{"formula": "GeSb2Se2Te2", "sg": "R-3m", "xc": "r2SCAN", "lowest ω_opt(Γ) (< 0 if imaginary) [1/cm]": -55.52}
{"formula": "Cs2Na2TiTe4", "sg": "#21", "xc": "LDA", "directionally averaged hole effective mass (harmonic mean) [m_0]": 0.705}
{"formula": "Cu2ZnCl4", "sg": "#111", "case": "using the Cu2ZnBr4 cell parameters", "xc": "PET-OMat-S (machine-learned potential)", "lowest ω_opt(Γ) (< 0 if imaginary) [1/cm]": 11.65}
{"formula": "alpha-elemental boron", "case": "at 5 GPa", "lab value": "B (phase not stated) at ambient pressure: bulk modulus 178 GPa (measurement temperature between 1 and 300 K)", "xc": "PBEsol", "incompressibility [GPa]": 237}
{"formula": "B2NP", "sg": "#115", "case": "(001) in-plane biaxial strain of -2%", "xc": "PET-OMat-S (machine-learned potential)", "Tr(κ_L)/3 at 300 K [W/(m·K)]": 150.4, "300 K lattice thermal conductivity (LTC) transverse to the c axis [W/(m·K)]": 157.7, "lattice thermal conductivity in the c direction at 300 K [W/(m·K)]": 135.6, "orientation-averaged phonon thermal conductivity at 300 K for isotopically pure material [W/(m·K)]": 160.0}
{"formula": "zinc-blende AlAs", "sg": "F-43m", "case": "at 6 GPa", "lab value": "AlAs (cubic, F-43m) at ambient pressure: band gap 2.16 eV (indirect)", "xc": "GW (G0W0 from PBE)", "calculated bandgap energy [eV]": 1.93}
{"formula": "Sr3Bi2O4Te2", "sg": "#166", "xc": "HSE06+D3(BJ)", "lowest ω_opt(Γ) (< 0 if imaginary) [1/cm]": 20.29}
{"formula": "CrAuSe4", "sg": "#10", "xc": "PBEsol+SOC", "calculated bandgap energy [eV]": 0.00}
{"formula": "platinous oxide", "sg": "#131", "lab value": "PtO (phase not stated): band gap 1.3 eV (anodic passive film on the metal)", "xc": "vdW-DF3-opt1", "calculated bandgap energy [eV]": 0.00}
{"formula": "Li2CaMgBr4Cl2", "sg": "P1", "case": "-2% uniaxial strain along [010]", "xc": "r2SCAN", "remark": "without LO-TO splitting", "highest phonon wavenumber at q = 0 (without LO–TO splitting) [1/cm]": 297}
{"formula": "HfTiCu", "sg": "#107", "xc": "RPA@r2SCAN", "formation energy from the elements [eV atom⁻¹]": -0.11}
{"formula": "Ba2SH2", "sg": "#164", "xc": "r2SCAN", "directionally averaged hole effective mass (harmonic mean) [m_0]": 0.721}
{"formula": "CdAl4P4Te", "sg": "#160", "case": "uniaxial strain ε = +1% along [11-20]", "xc": "PBEsol", "E_strain [meV per atom]": 0.693, "uniaxial tensile stress (negative in compression) [GPa]": 0.979}
{"formula": "bismuth selenide chloride", "sg": "#11", "xc": "DD-r2SCANH", "calculated bandgap energy [eV]": 1.84}
{"formula": "Ru2Co2PtNi", "sg": "#123", "xc": "PET-OMat-S (machine-learned potential)", "remark": "without LO-TO splitting", "highest phonon wavenumber at q = 0 (without LO–TO splitting) [1/cm]": 229}
{"formula": "LiNbO3-type zinc metatitanate", "sg": "#161", "case": "-4.5% axial strain along [0001] at fixed cross-section", "xc": "HSE06+BSE", "lowest direct exciton binding energy [eV]": 0.439, "optical gap (lowest bright exciton) [eV]": 4.268, "589 nm refractive index with excitonic contributions included": 2.474}